{"formula": "Mg2CdZr", "sg": "P4/mmm, tetragonal", "xc": "HSE06", "lowest optical phonon frequency at Γ (imaginary shown as negative) [1/cm]": 119.8}
{"formula": "Ga2Al5Bi7", "sg": "R3m", "xc": "PET-OMat-S (machine-learned potential)", "lowest optical phonon frequency at Γ (imaginary shown as negative) [1/cm]": 19.15}
{"formula": "ZnAuZr6", "sg": "Pm-3, cubic", "xc": "PET-OMat-S (machine-learned potential)", "lowest optical phonon frequency at Γ (imaginary shown as negative) [1/cm]": 95.29}
{"formula": "ordered BeSn0.5Ge0.5Sb2", "sg": "I-4, tetragonal", "xc": "MACE-MPA-0 (machine-learned potential)", "lowest optical phonon frequency at Γ (imaginary shown as negative) [1/cm]": 61.70}
{"formula": "La4CoBi2", "sg": "I4/mmm", "xc": "SevenNet-l3i5 (machine-learned potential)", "lowest optical phonon frequency at Γ (imaginary shown as negative) [1/cm]": 28.02}
{"formula": "TaCr4Al3", "sg": "P4/mmm", "xc": "PBEsol", "lowest optical phonon frequency at Γ (imaginary shown as negative) [1/cm]": 104.3}
{"formula": "C14H8N2", "sg": "P2_1, monoclinic", "case": "under 1.5 GPa pressure", "xc": "rVV10", "remark": "doubtful: this method may have relaxed the cell to another structure than the given one", "lowest optical phonon frequency at Γ (imaginary shown as negative) [1/cm]": 35.43}
{"formula": "Co3Ag2Cu2", "sg": "C2/m", "xc": "MACE-MPA-0 (machine-learned potential)", "lowest optical phonon frequency at Γ (imaginary shown as negative) [1/cm]": 72.18}
{"formula": "La2CdZnBi2O2", "sg": "P-4m2", "xc": "MACE-MPA-0 (machine-learned potential)", "lowest optical phonon frequency at Γ (imaginary shown as negative) [1/cm]": 34.61}
{"formula": "Fe2YCaO5", "sg": "P4/mmm, tetragonal", "xc": "PET-OMat-S (machine-learned potential)", "lowest optical phonon frequency at Γ (imaginary shown as negative) [1/cm]": -134.5}
{"formula": "GaRuLa3", "sg": "Fmmm, orthorhombic", "xc": "PET-MAD-S 1.6 (machine-learned potential)", "lowest optical phonon frequency at Γ (imaginary shown as negative) [1/cm]": 20.54}
{"formula": "P2S2Se", "sg": "R-3m", "xc": "PET-OMat-S+D3(BJ) (machine-learned potential)", "lowest optical phonon frequency at Γ (imaginary shown as negative) [1/cm]": -184.8}